Calculated properties

Crystal	System	Functional	Remark	log10 of the uptake rate on TiN(100) over that on SiO2 at 150 °C	log10 of the uptake rate on TiN(100) over that on SiO2 at 250 °C	log10 of the uptake rate on TiN(100) over that on SiO2 at 350 °C
bare TiN(100) vs. a-SiO2, σ(OH) = 4.1 nm⁻²	initial uptake of tricarbonyl(1,3-cyclohexadiene)ruthenium after the inhibitor butylphosphonic acid (100 Pa; a full layer wherever it stays), at 10 Pa precursor	transition-state theory on optB88-vdW//r2SCAN+rVV10 (no better than guessing on published processes)	r2SCAN+rVV10 missed its lab check on sticking probabilities; first steps on ideal surfaces, not a film's selectivity; one patch of a glass that a learned potential made; the slab has a lower form; this approach missed its lab check on selectivity; uptake on SiO2 is rough; uptake on TiN(100) may be too low	-84.2	-68.6	-58.0